Calculated properties

gaseous GaMe(OMe), name: methoxo(methyl)gallium by binary-encounter-Bethe (BEB) theory on G0W0 levels//ωB97X-D3(BJ) (remark: not checked against measurements) → electron energy at the peak of the ionization cross section 77 eV
gaseous Mg(O2CH)2, name: bis(formato)magnesium by binary-encounter-Bethe (BEB) theory on G0W0 levels//ωB97X-D3(BJ) (remark: not checked against measurements) → electron energy at the peak of the ionization cross section 91 eV
gaseous SiCl(OH), name: chloro(hydroxo)silicon by binary-encounter-Bethe (BEB) theory on G0W0 levels//ωB97X-D3(BJ) (remark: not checked against measurements) → electron energy at the peak of the ionization cross section 70 eV
gaseous GeH(CF3), name: hydrido(trifluoromethyl)germanium by binary-encounter-Bethe (BEB) theory on G0W0 levels//ωB97X-D3(BJ) (remark: not checked against measurements) → electron energy at the peak of the ionization cross section 92 eV
gaseous [AlI3]2, name: aluminium triiodide dimer by binary-encounter-Bethe (BEB) theory on G0W0 levels//ωB97X-D3(BJ) (remark: not checked against measurements) → electron energy at the peak of the ionization cross section 52 eV
gaseous N2H, name: diazenyl radical by binary-encounter-Bethe (BEB) theory on G0W0 levels//ωB97X-D3(BJ) (remark: not checked against measurements) → electron energy at the peak of the ionization cross section 88 eV
gaseous GaMe(dmae), name: (2-dimethylaminoethoxo)(methyl)gallium by binary-encounter-Bethe (BEB) theory on G0W0 levels//ωB97X-D3(BJ) (remark: not checked against measurements) → electron energy at the peak of the ionization cross section 76 eV
gaseous GaCl2(NEtMe), name: dichloro(ethylmethylamido)gallium by binary-encounter-Bethe (BEB) theory on G0W0 levels//ωB97X-D3(BJ) (remark: not checked against measurements) → electron energy at the peak of the ionization cross section 74 eV
gaseous Sb(OMe), name: methoxoantimony by binary-encounter-Bethe (BEB) theory on G0W0 levels//ωB97X-D3(BJ) (remark: not checked against measurements) → electron energy at the peak of the ionization cross section 66 eV
gaseous Mg(OMe)2, name: dimethoxomagnesium by binary-encounter-Bethe (BEB) theory on G0W0 levels//ωB97X-D3(BJ) (remark: not checked against measurements) → electron energy at the peak of the ionization cross section 76 eV
gaseous SiMe3(SH), name: trimethyl(sulfanyl)silane by binary-encounter-Bethe (BEB) theory on G0W0 levels//ωB97X-D3(BJ) (remark: not checked against measurements) → electron energy at the peak of the ionization cross section 66 eV
gaseous Mg(allyl)2, name: bis(allyl)magnesium by binary-encounter-Bethe (BEB) theory on G0W0 levels//ωB97X-D3(BJ) (remark: not checked against measurements) → electron energy at the peak of the ionization cross section 66 eV
gaseous AlBr3(C2H4), name: tribromo(ethylene)aluminium by binary-encounter-Bethe (BEB) theory on G0W0 levels//ωB97X-D3(BJ) (remark: not checked against measurements) → electron energy at the peak of the ionization cross section 62 eV
gaseous BrNO, name: nitrosyl bromide by binary-encounter-Bethe (BEB) theory on G0W0 levels//ωB97X-D3(BJ) (remark: not checked against measurements) → electron energy at the peak of the ionization cross section 72 eV
gaseous SO(OH)2, name: sulfurous acid by binary-encounter-Bethe (BEB) theory on G0W0 levels//ωB97X-D3(BJ) (remark: not checked against measurements) → electron energy at the peak of the ionization cross section 92 eV
gaseous C5Me5, name: pentamethylcyclopentadienyl radical by binary-encounter-Bethe (BEB) theory on G0W0 levels//ωB97X-D3(BJ) (remark: not checked against measurements) → electron energy at the peak of the ionization cross section 70 eV
gaseous GeMe(OH)2, name: dihydroxo(methyl)germanium by binary-encounter-Bethe (BEB) theory on G0W0 levels//ωB97X-D3(BJ) (remark: not checked against measurements) → electron energy at the peak of the ionization cross section 78 eV
gaseous BCl2(acac), name: (acetylacetonato)dichloroborane by binary-encounter-Bethe (BEB) theory on G0W0 levels//ωB97X-D3(BJ) (remark: not checked against measurements) → electron energy at the peak of the ionization cross section 76 eV
gaseous SeO2Cl, name: chlorodioxoselenium by binary-encounter-Bethe (BEB) theory on G0W0 levels//ωB97X-D3(BJ) (remark: not checked against measurements) → electron energy at the peak of the ionization cross section 82 eV